Computed values

When Sn substituting for Pd (site 1 of 4) in Pd20Te7 (R-3) (1 in 20) is calculated with PBEsol+DMFT, the long-time d-shell moment in the paramagnet (maximum over sites) is 0.023 Bohr magnetons and the max. d-shell μ$_{inst}$ is 0.688 Bohr magnetons.

We ran r²SCAN on a (100)-oriented surface of orthorhombic Pt$_{2}$FeZr$_{5}$ (Pbam, #55) (film thickness 7.2 Å) and found that its density of states within about 0.2 eV of the Fermi energy is 0.622 states/eV per atom.

We ran HSE06 on a (010)-oriented surface of monoclinic ZrY$_{5}$Sb$_{6}$ (C2/m, #12) (film thickness 12.8 Å) (remark: doubtful: it includes the strain energy of another functional's geometry) and found that its γ$_{surf}$ is 1.1 J/m².

We ran LDA on tetragonal Nb$_{4}$BaO$_{6}$ (P4/mmm, #123) and found that its density of states within about 0.4 eV of the Fermi energy is 0.271 states/eV per atom.

We ran HSE06 on a (110)-oriented surface of cubic CoKRb$_{2}$H$_{6}$ (Fm-3m, #225) (film thickness 11.7 Å) and found that its theoretical energy gap is 3.0 eV.

We ran LDA on orthorhombic TlK$_{2}$Br$_{3}$ (Immm, #71) (remark: doubtful) and found that its harmonic average of the effective mass of holes over crystal directions is 0.937 mₑ.

We ran PBEsol on neutral O$_{i}$ in rhombohedral Co$_{6}$Ti$_{7}$ (R-3m, #166) (supercell size: 52 atoms, chemical potential limit: Co-rich) and found that its E$_{f}$ is -2.6 eV.

When a (110)-oriented surface of tetragonal ordered Ga$_{0.5}$Al$_{0.5}$Bi (I-42d, #122) (film thickness 4.5 Å) is calculated with LDA, the conduction band minimum below the vacuum level is 3.7 eV.